Within ωB97M-V/SMD//B3LYP-D4, the attack of aqueous F⁻ that breaks the Ge–Ge bond of the SiGe cluster model Ge(GeH3)(SiH3)(OH)-GeH3 (1 M etchant, +3 explicit H2O, direct reaction, no adduct formed) (remark: this method missed its lab check; the vibrations don't confirm a saddle) is found to have a relative Gibbs free energy of TS1 (Ge-F bond making, Ge-Ge bond breaking, 25 °C, separated reactants = 0) of 120.5 kJ/mol.
Within B2GP-PLYP-D3(BJ)//ωB97X-D3(BJ), the gas-phase dissociation InH2(SiMe3) → InH(SiMe3) + H (remark: not checked against measurements) is found to have a D_0 of 2.85 eV.
Within RPBE, Pd2Si (space group P-62m) (remark: not checked against measurements) is found to have an a-axis Drude plasma energy squared of 16.5 eV² and a c-axis Drude plasma energy squared of 24.5 eV².
the Ruddlesden–Popper (RP) compound Sr4Ti3O10 (stress-free, space group Cmce, the ideal Ruddlesden-Popper cell's axes a ≤ b) was studied in PBEsol, where its lattice constant a equals 3.887 Å, its lattice parameter b equals 3.887 Å, its lattice parameter c equals 28.018 Å and its formula-unit volume equals 211.61 Å3.
a single gas-phase pair of neutral Na and Au atoms (lowest state found, referenced to the free atoms) was studied in scalar-relativistic PBE0 (remark: not checked against measurements), where its interatomic potential at 2 Å equals -0.647 eV and its interatomic potential at 2.2 Å equals -1.742 eV.
Within LAK, Al2Ga2Ca (space group No. 139) (crystal structure from r2SCAN) is found to have an average Fermi velocity of 8.29 ×10⁵ m/s.
Within r2SCAN + Boltzmann transport, Rh3W (space group No. 194) (remark: this method missed its lab check) is found to have a phonon-limited electron mean free path at 295 K along the a axis, calculated as ρλ divided by the phonon-limited resistivity of 5.08 nm, a λc at 295 K, electron mean free path from (ρλ)_c/ρph,c of 4.37 nm, a current-weighted average electronic mean free path in the a direction at 295 K of 7.08 nm and a current-weighted electron mean free path along the c axis at 295 K of 5.88 nm.
the gas-phase reaction BMe2(OiPr) → BMe2(OH) + propene was studied in PBE0-D3(BJ), where its size of the imaginary frequency along the reaction coordinate at the transition state equals 1442 cm-1, its dTS(C-H), breaking bond equals 1.290 Å, its dTS(O-C), breaking bond equals 2.095 Å and its RTS(O-H) for bond formation equals 1.365 Å.
A substitutional Sn atom complexed with a substitutional Te atom in Si (charge +2, atom: Te with 3 Si at 2.60 Å and 1 Sn at 2.83 Å, part of the defect) was studied in PBEsol ΔSCF on r2SCAN geometries (remark: such values missed their lab check, which had only other elements; one k-point can split like atoms by about 0.3 eV), where its Te 3d core-level shift with respect to Te_Si in the +2 charge state equals -0.18 eV.
Within r2SCAN+rVV10 with HSE06 band edges, substitutional H on the Sb site in InSb (remark: a lower state may be missing; a charge may not be stable; a further charge may be stable; this method missed its lab check) is found to have a q_max (stable charge states) of 2 e.
wurtzite-structure AlN with 8.33% of its cation sites occupied by Lu ((0001) epitaxial film, +1% biaxial strain, alloy modeled by one Al44Lu4N48 SQS) was studied in r2SCAN+rVV10 (remark: not checked against measurements), where its stiffened longitudinal acoustic velocity along c equals 9.25 km/s.
A Ga atom (bonded to 4 O and 1 H; to 4 O without the defect; 1.78 Å from the defect) at interstitial H (charge -1; as H on metal; nearest metals Zn at 1.7 Å, Ga at 1.8 Å, Ga at 3.0 Å, Zn at 3.3 Å and Ga at 3.3 Å) in InGaZnO4 quenched into the amorphous state at 3 K ps⁻¹ was studied in HSE06 on r2SCAN geometries (remark: such values missed their lab check; a learned potential made the glass; usually not the lowest form at this charge; includes a lasting rearrangement of the glass; the sign means little, as η is near 1), where its ⁷¹Ga NMR quadrupolar coupling parameter C_Q equals -13.5 MHz.
Mn4 cluster adsorbed on monolayer MoS2 (unreacted on the surface) was studied in PBEsol (remark: the same calculation in r2SCAN+rVV10 missed its lab check; rests on an intact structure that is metastable against reacting with the surface; its magnetic state differs between methods), where its energy of the heaped or upright form less the flat-lying form equals -0.33 eV.
a single gas-phase pair of neutral Ne and Tl atoms (lowest state found, referenced to the free atoms) was studied in scalar-relativistic ωB97M-V (remark: not checked against measurements; lacks spin-orbit coupling, which matters here), where its interatomic potential at 1.5 Å equals 12.51 eV, its interatomic potential at 1.6 Å equals 8.324 eV, its interatomic potential at 1.8 Å equals 3.774 eV, its interatomic potential at 2 Å equals 1.742 eV, its interatomic potential at 2.2 Å equals 0.803 eV and its interatomic potential at 2.4 Å equals 0.361 eV.
Within r2SCAN-D4//PBE0-D3(BJ), the gas-phase reaction As(OMe)3 + H2O → As(OH)(OMe)2 + MeOH (remark: not checked against measurements; the barrier from the reactants' complex may be much higher) is found to have a ΔH‡ (298 K), one step, relative to separated reactants of 82.8 kJ/mol.
Within PBEsol ΔSCF on r2SCAN+rVV10 geometries, a Cl atom (bonded to Si of the surface) of reacted WOCl4 (split into Cl3OW (on Ni and Si) and Cl (on Si)) on clean NiSi(010) (Pnma setting, b the shortest axis) (surface concentration Γ = 0.89 nm⁻²) (remark: its lab check passed, but had no case like this; the thin slab distorts; the surface is metastable, as it has a lower form; other products may be lower) is found to have a Cl 2p3/2 core-level binding energy relative to EF (calibrated against one experimental peak) of 198.48 eV.
the gas-phase reaction WCl5 + HOSiH2OSiH2OH → W(OSiH2OSiH2OH)Cl4 + HCl (path: proton relay through the neighboring OH; second reactant: a molecular model of a pair of neighbouring silanols; surface modeled: silica) was studied in transition-state theory with Eckart tunneling on PBE0-D3(BJ)//ωB97X-D3(BJ) (remark: not checked against measurements; the direct proton transfer may be lower; overstated, as the saddle lies below the reactants; strong spin-orbit coupling is left out), where its log10 of the high-pressure-limit rate constant (cm³ molecule⁻¹ s⁻¹) at 100 °C equals -11.8, its log10 of the high-pressure-limit rate constant (cm³ molecule⁻¹ s⁻¹) at 200 °C equals -12.9, its log10 of the high-pressure-limit rate constant (cm³ molecule⁻¹ s⁻¹) at 300 °C equals -13.5 and its log10 of the high-pressure-limit rate constant (cm³ molecule⁻¹ s⁻¹) at 400 °C equals -13.9.
the reaction AlHI* → AlH* + I* on Al-terminated Al3Ta(110) was studied in harmonic transition-state theory on RPBE//rev-vdW-DF2, where its log10 of the forward rate coefficient in s⁻¹ at 200 °C equals 7.5, its log10 of the forward rate coefficient in s⁻¹ at 300 °C equals 8.4, its log10 of the forward rate coefficient in s⁻¹ at 400 °C equals 9.0 and its log10 of the site-normalized backward rate constant in s⁻¹ at unit coverages, 300 °C equals 11.0.
Cs-I (crystal structure from r2SCAN) was studied in r2SCAN + Boltzmann transport with a constant mean free path (remark: this method missed its lab check), where its apparent carrier concentration from the magnitude of the mean Hall coefficient at 295 K equals 0.816 ×10²² cm⁻³ and its ratio of Hall mobility to mean free path (in nm) at 295 K equals 2.44 cm2/V·s.
Within optB88-vdW//r2SCAN+rVV10, bis(ethylcyclopentadienyl)ruthenium adsorbed on a full inhibitor layer of bis(dimethylamino)dimethylsilane (bound by SiMe2(NMe2)2 + 2 H* → SiC4H13N* + C2H7N; 2.0 per nm²), less one molecule per cell, on amorphous WO3 with 4.1 OH per nm² (a model of tungsten's native oxide) (1.46 nm² cell) (remark: not checked against measurements; one patch of a glass that a learned potential made) is found to have a molecular E_ads, negative for exothermic adsorption of -1.40 eV.
O loss from adsorbed MoO(OH)Cl2 to give Mo(OH)Cl2* and O* on β-Mo2N(001) with Mo/N termination was studied in RPBE//rev-vdW-DF2 (remark: this method puts whole depositions too far uphill), where its surface reaction energy ΔE, each adsorbate in its own cell equals 1.12 eV.
A surface Hf atom (bonded to 6 O, and to O of the adsorbate; 1.9 Å below the adsorbate-free surface's top heavy atom; one of 2 alike) beside the adsorbed product of the step Mo(CO)6 → Mo(CO)5* + CO on hydroxylated (-111) face of monoclinic-phase HfO2 bearing 2.3 terminal and 2.3 bridging OH groups per square nanometer (surface concentration Γ = 0.76 nm⁻²) was studied in HSE06 ΔSCF on r2SCAN+rVV10 geometries (remark: its lab check passed, but had no case like this; the product may have lower forms; less sure for a transition metal in a compound), where its Hf 4f7/2 BE shift from the substrate signal equals 0.20 eV.
Within rev-vdW-DF2, Al3V(101) (space group No. 139) (outer planes as cut: V/Al/Al/Al at depths of 0.0/0.9/1.7/2.6 Å, axes: 3.8 × 3.8 × 8.3 Å) (remark: not checked against measurements) is found to have a γ_surf (at mid-range chemical potentials) of 2.98 J/m², a γ_surf (Al-poor limit) of 2.73 J/m² and a γ_surf (Al-rich limit) of 3.22 J/m².
The reaction Te (adatom) + P (top layer) → Te (top layer) + P (adatom) (an adatom's exchange into the top layer) on bare GaP(110) surface (A = 1.25 nm² per surface cell) was studied in rev-vdW-DF2//r2SCAN+rVV10 (remark: not checked against measurements), where its ΔE_rxn equals 0.75 eV and its energy of reaction to the product, lowest-energy site found equals 0.56 eV.